Simulation summary

## 4H-SiC(0001) with one H on each top Si atom, recoil ejection of C from the surface, recoil of an C lying 2.10 Å below the topmost atom (4 C-Si bonds to the surface) at 50° to the outward normal, random open azimuth, 0.98 nm² supercell at 0 K
r²SCAN molecular dynamics results
remark: not checked against measurements; it probably has to squeeze past another atom; from the kinematics of one elastic head-on hit from behind, so not a sputtering threshold
incident He ion energy Ei at which T_max reaches the recoil threshold: 27.4 eV
incident Ne ion energy Ei at which T_max reaches the recoil threshold: 21.9 eV
incident Ar ion energy Ei at which T_max reaches the recoil threshold: 28.9 eV
incident Kr ion energy Ei at which T_max reaches the recoil threshold: 46.8 eV
incident Xe ion energy Ei at which T_max reaches the recoil threshold: 66.8 eV
threshold incident electron energy Eth for knock-on ejection: 102 keV

## rearranged form of amorphous Al2O3 with OH, recoil ejection of H from the surface, kick along the outward normal to the H atom, which has 1 H-O bond to the surface and is outermost, 1.11 nm² cell at 0 K
r²SCAN molecular dynamics results
remark: not checked against measurements; a weaker kick sends it skimming sideways, and might free it in the end; a learned potential made the glass; from the kinematics of one elastic head-on hit from behind, so not a sputtering threshold
incident He ion energy Ei at which T_max reaches the recoil threshold: 10.4 eV
incident Ne ion energy Ei at which T_max reaches the recoil threshold: 37.1 eV
incident Ar ion energy Ei at which T_max reaches the recoil threshold: 69.9 eV
incident Kr ion energy Ei at which T_max reaches the recoil threshold: 143 eV
incident Xe ion energy Ei at which T_max reaches the recoil threshold: 222 eV
threshold incident electron energy Eth for knock-on ejection: 3.08 keV

## hydroxylated monoclinic HfO2(-111), with 2.3 terminal OH and 2.3 bridging OH per nm², then modified (OH replaced by Br: 0.8 per nm²), recoil ejection of Hf from the surface, kick along the outward normal to the Hf atom, which has 6 Hf-O and 1 Hf-Br bonds to the surface and lies 2.12 Å below the highest atom, 1.31 nm² cell at 0 K
r²SCAN molecular dynamics results
remark: not checked against measurements; it passes close to another atom; from the kinematics of one elastic head-on hit from behind, so not a sputtering threshold
incident He ion energy Ei at which T_max reaches the recoil threshold: 251 eV
incident Ne ion energy Ei at which T_max reaches the recoil threshold: 59.0 eV
incident Ar ion energy Ei at which T_max reaches the recoil threshold: 36.1 eV
incident Kr ion energy Ei at which T_max reaches the recoil threshold: 24.8 eV
incident Xe ion energy Ei at which T_max reaches the recoil threshold: 22.1 eV
threshold incident electron energy Eth for knock-on ejection: 922 keV

## Cl/Cu(100) at a coverage of 1.0 atoms/nm², recoil ejection of Cu from the surface, θ = 0° kick along the outward normal to Cu, anchored by 8 Cu-Cu and 1 Cu-Cl bonds, 1.67 Å below the highest atom, 1.01 nm² cell, 0 K
r²SCAN molecular dynamics results
remark: this method missed its lab check on differences between elements' cohesive energies; it probably has to squeeze past another atom; from the kinematics of one elastic head-on hit from behind, so not a sputtering threshold
incident He ion energy Ei at which T_max reaches the recoil threshold: 23.3 eV
incident Ne ion energy Ei at which T_max reaches the recoil threshold: 7.10 eV
incident Ar ion energy Ei at which T_max reaches the recoil threshold: 5.48 eV
incident Kr ion energy Ei at which T_max reaches the recoil threshold: 5.30 eV
incident Xe ion energy Ei at which T_max reaches the recoil threshold: 5.91 eV
threshold incident electron energy Eth for knock-on ejection: 133 keV